DFT results

DFT (PBEsol) gives monoclinic BaSr4N2Te2 [C2/m, No. 12] a theoretical smallest direct gap of 0.785 eV.
GW (G0W0 from HSE06) gives MgHgBe2Te4 [P3m1] a theoretical smallest direct gap of 1.952 eV.